DFT results

Within VASP (PBEsol with hybrid band edges), MoS2 (dopant: Nb, doping density: 10^19/cm³, growth: 1100 °C at anion share 0.85) is found to have a log10 p (cm^-3) of 17.83, an acceptor level E_A of 0.177 eV, a log₁₀ solid solubility (cm⁻³) of 20.52 and a supersaturation expressed as a chemical potential difference of -0.954 eV. InAs–GaAs alloy (6% GaAs) doped with Hg to 10^19.39 cm⁻³ and grown at 900 °C at anion share 0.53 was studied in our DFT code (r²SCAN), where its log10 p (cm^-3) equals 19.38, its base-10 logarithm of the compensating charge per cubic centimeter equals 17.2 and its supersaturation expressed as a chemical potential difference equals 0.176 eV. CuI (dopant: Li, doping density: 10^18.3/cm³, growth: 225 °C at anion share 0.7) was studied in HSE (33% exact exchange) defect energies in mass action, where its log10 p (cm^-3) equals 19.62. Within VASP (PBEsol with hybrid band edges), a crystal of CuGaSe2 grown at anion share 1, copper share 1 and a temperature of 950 °C, with beryllium doping of 10^16 per cm³ is found to have a log10 p (cm^-3) of 18.58, a base-10 logarithm of the compensating charge per cubic centimeter of 20.54 and a supersaturation expressed as a chemical potential difference of -1.23 eV.